First-principles data

We ran PBEsol on ZrAg2In (P2/m) and found that its cell parameter a is 2.917 Å, its unit-cell edge length b is 4.722 Å, its cell parameter along the c axis is 5.679 Å, its mass per unit volume is 8.954 g/cm3, its average nearest-neighbor distance ⟨dNN⟩ is 2.780 Å and its lattice parameter β (conventional cell) is 91.08 degrees.
We ran r²SCAN on Pt2B (P6_3/mmc) (+1.5% biaxial strain in the (0001) plane) and found that its cell parameter a is 2.970 Å, its cell parameter along the c axis is 10.21 Å, its mass per unit volume is 17.07 g/cm3, its average nearest-neighbor distance ⟨dNN⟩ is 2.193 Å, its smallest first-neighbour distance of boron is 2.193 Å and its distance from boron to the furthest atom in its first coordination sphere is 2.193 Å.
We ran r²SCAN on TiSiC2 (P-4m2) (-0.5% uniaxial strain along [110]) and found that its cell parameter a is 3.187 Å, its cell parameter along the c axis is 4.622 Å, its mass per unit volume is 3.535 g/cm3, its average nearest-neighbor distance ⟨dNN⟩ is 1.941 Å, its smallest first-neighbour distance of titanium is 2.028 Å and its distance from titanium to the furthest atom in its first coordination sphere is 2.028 Å.
When Ta3Cu2Al3 (P3m1) is calculated with r²SCAN, the cell parameter a is 4.374 Å, the cell parameter along the c axis is 7.931 Å, the mass per unit volume is 9.489 g/cm3 and the average nearest-neighbor distance ⟨dNN⟩ is 2.559 Å.
When Hg2ZnSe3 (Cm) is calculated with r²SCAN, the cell parameter a is 7.332 Å, the unit-cell edge length b is 4.238 Å, the cell parameter along the c axis is 10.49 Å, the mass per unit volume is 7.168 g/cm3, the average nearest-neighbor distance ⟨dNN⟩ is 2.561 Å and the mean Hg–neighbor distance (4 nearest neighbors) is 2.652 Å.
We ran r²SCAN on Co2InGe2 (C2/m) and found that its cell parameter a is 7.497 Å, its unit-cell edge length b is 4.329 Å, its cell parameter along the c axis is 4.641 Å, its mass per unit volume is 8.335 g/cm3, its average nearest-neighbor distance ⟨dNN⟩ is 2.369 Å and its mean In–neighbor distance (6 nearest neighbors) is 2.593 Å.
When La2CuAuZn4Ge2 (Amm2) is calculated with r²SCAN, the cell parameter a is 6.015 Å, the unit-cell edge length b is 6.018 Å, the cell parameter along the c axis is 10.75 Å, the mass per unit volume is 8.068 g/cm3, the average nearest-neighbor distance ⟨dNN⟩ is 2.620 Å and the mean Ge–neighbor distance (5 nearest neighbors) is 2.596 Å.
We ran r²SCAN on CsInTe2 (I-4m2) and found that its cell parameter a is 4.492 Å, its cell parameter along the c axis is 16.18 Å, its mass per unit volume is 5.117 g/cm3 and its average nearest-neighbor distance ⟨dNN⟩ is 3.105 Å.